Simulation summary

r²SCAN on HSE06 geometries predicts that the Sn–O complex (Sn_Hf–O_i) in monoclinic HfO2 (charge +1, spin 1/2, about C1 symmetry, nucleus: O with 1 Sn at 2.03 Å, 2 Hf at 2.08 to 2.13 Å and 1 O at 2.32 Å, 2.32 Å from the atom with the most spin) (remark: in a test radical the isotropic part was over 25% off the all-electron value) has a ¹⁷O isotropic hyperfine coupling constant of -17.5 MHz and a ¹⁷O dipolar hyperfine coupling T (A∥ = a_iso + 2T) of -14.2 MHz.

PBEsol on HSE06 geometries gives the P–vacancy complex (P_Si–v_Hf) in zircon-type HfSiO4 (charge 0, spin 1/2, about C1 symmetry, nucleus: O with 1 Si at 1.61 Å and 2 Hf at 2.12 to 2.28 Å, 2.75 Å from the atom with the most spin) (remark: this charge is never the stable one) a ¹⁷O isotropic hyperfine coupling constant of -0.23 MHz, a ¹⁷O dipolar hyperfine coupling T (A∥ = a_iso + 2T) of -6.01 MHz, an electric quadrupole interaction constant eQV_zz/h of O-17 of -2.27 MHz and a Voronoi spin population of the atom of 0.035 electrons.

DD-PBE0 on HSE06 geometries predicts that a Hg-for-Si substitution in alpha-quartz SiO2 (P3221) (charge +1, spin 3/2, about C1 symmetry, nucleus: O with 1 Si at 1.67 Å, with the most spin, mean of 2 alike) (remark: a lower, rearranged state exists; the ground state is unsure) has a ¹⁷O isotropic hyperfine coupling constant of -18.2 MHz, a ¹⁷O dipolar hyperfine coupling T (A∥ = a_iso + 2T) of -45.0 MHz, an electric quadrupole interaction constant eQV_zz/h of O-17 of -15.8 MHz and a Voronoi spin population of the atom of 0.931 electrons.

PBEsol on HSE06 geometries predicts that Y on Al's site next to interstitial H in alpha-Al2O3 (R-3c) (charge 0, spin 1/2, about C1 symmetry, nucleus: O with 3 Al at 1.83 to 1.96 Å, 1 H at 2.00 Å and 1 Y at 2.07 Å, 2.0 Å from the atom with the most spin) (remark: this charge is never the stable one) has a ¹⁷O isotropic hyperfine coupling constant of -45.3 MHz, a ¹⁷O dipolar hyperfine coupling T (A∥ = a_iso + 2T) of -8.27 MHz, an electric quadrupole interaction constant eQV_zz/h of O-17 of 3.20 MHz and a Voronoi spin population of the atom of 0.049 electrons.

r²SCAN on HSE06 geometries predicts that the Al–H complex (Al_Si–H_i) in zircon-type ZrSiO4 (charge -1, spin 1/2, about C1 symmetry, nucleus: O with 1 Si at 1.61 Å and 2 Zr at 2.21 to 2.22 Å, 2.22 Å from the atom with the most spin) (remark: this charge is never the stable one; in a test radical the isotropic part was over 25% off the all-electron value) has a ¹⁷O isotropic hyperfine coupling constant of 2.62 MHz and a ¹⁷O dipolar hyperfine coupling T (A∥ = a_iso + 2T) of -0.68 MHz.

r²SCAN on HSE06 geometries predicts that the Li–Li complex (Li_Zn–Li_Zn) in InGaZnO4 (P2/m) (Ga and Zn ordered in rows, charge -1, spin 1/2, about Cs symmetry, nucleus: O with 2 Ga at 1.86 to 2.12 Å and 2 Zn at 2.03 Å, 2.67 Å from the atom with the most spin) (remark: in a test radical the isotropic part was over 25% off the all-electron value) has a ¹⁷O isotropic hyperfine coupling constant of -5.47 MHz and a ¹⁷O dipolar hyperfine coupling T (A∥ = a_iso + 2T) of -9.09 MHz.

PBEsol on HSE06 geometries gives the F–N complex (F_O–N_O) in monoclinic ZrO2 (charge +1, spin 1/2, on the O site with 3 Zr at a mean 2.09 Å and the O site with 3 Zr at a mean 2.09 Å, about C1 symmetry, nucleus: O with 3 Zr at 2.06 to 2.15 Å, 2.87 Å from the atom with the most spin) (remark: this charge is never the stable one) a ¹⁷O isotropic hyperfine coupling constant of -3.38 MHz, a ¹⁷O dipolar hyperfine coupling T (A∥ = a_iso + 2T) of -4.88 MHz and a Voronoi spin population of the atom of 0.031 electrons.

PBEsol on HSE06 geometries predicts that the Si–W complex (Si_Hf–W_Hf) in ordered Hf0.5Zr0.5O2 (Pc) (polar orthorhombic phase, Hf and Zr in alternate (001) planes, charge 0, spin 1, about C1 symmetry, nucleus: O with 1 W at 2.08 Å, 2 Zr at 2.15 to 2.23 Å and 1 Hf at 2.24 Å, 2.08 Å from the atom with the most spin) has a ¹⁷O isotropic hyperfine coupling constant of 1.94 MHz, a ¹⁷O dipolar hyperfine coupling T (A∥ = a_iso + 2T) of 1.83 MHz and a Voronoi spin population of the atom of 0.068 electrons.

r²SCAN on HSE06 geometries predicts that a Co-for-Ti substitution in anatase TiO2 (I41/amd) (charge -2, spin 3/2, about C2 symmetry, nucleus: O with 2 Ti at 1.83 to 1.92 Å and 1 Co at 2.02 Å, 2.02 Å from the atom with the most spin, mean of 2 alike) (remark: in a test radical the isotropic part was over 25% off the all-electron value) has a ¹⁷O isotropic hyperfine coupling constant of -15.5 MHz and a ¹⁷O dipolar hyperfine coupling T (A∥ = a_iso + 2T) of -1.78 MHz.

DFT-HSE06 predicts that N on O's site next to Zn on In's site in bixbyite In2O3 (Ia-3) (charge +1, spin 1/2, on the In site with 6 O at a mean 2.19 Å, about C1 symmetry, nucleus: O with 1 N at 1.37 Å, 1 Zn at 2.15 Å and 1 In at 2.49 Å, 1.37 Å from the atom with the most spin) has a ¹⁷O isotropic hyperfine coupling constant of -29.4 MHz, a ¹⁷O dipolar hyperfine coupling T (A∥ = a_iso + 2T) of -44.3 MHz, an electric quadrupole interaction constant eQV_zz/h of O-17 of -11.0 MHz, a η_Q of 0.76, a Voronoi spin population of the atom of 0.243 electrons and a N_s↑ − N_s↓ in the atom's PAW sphere of 0.005 electrons.

DD-PBE0 on HSE06 geometries gives Cr on Ti's site in tetragonal SrTiO3 (I4/mcm) (charge 0, spin 1, about C1 symmetry, nucleus: O with 1 Ti at 1.90 Å, 1 Cr at 1.99 Å and 3 Sr at 2.68 to 2.77 Å, 1.99 Å from the atom with the most spin) (remark: some of the distortion may be the host's own) a ¹⁷O isotropic hyperfine coupling constant of 1.70 MHz, a ¹⁷O dipolar hyperfine coupling T (A∥ = a_iso + 2T) of -1.75 MHz, an electric quadrupole interaction constant eQV_zz/h of O-17 of -2.32 MHz and a Voronoi spin population of the atom of 0.002 electrons.

DD-PBE0 on HSE06 geometries gives the Li–H complex (Li_Mg–H_i) in MgO (Fm-3m) (charge -1, spin 1/2, about C3v symmetry, nucleus: O with 1 H at 1.90 Å and 5 Mg at 1.98 to 2.14 Å, 1.9 Å from the atom with the most spin, mean of 3 alike) (remark: this charge is never the stable one) a ¹⁷O isotropic hyperfine coupling constant of -111 MHz, a ¹⁷O dipolar hyperfine coupling T (A∥ = a_iso + 2T) of -21.4 MHz, an electric quadrupole interaction constant eQV_zz/h of O-17 of 0.63 MHz and a Voronoi spin population of the atom of 0.126 electrons.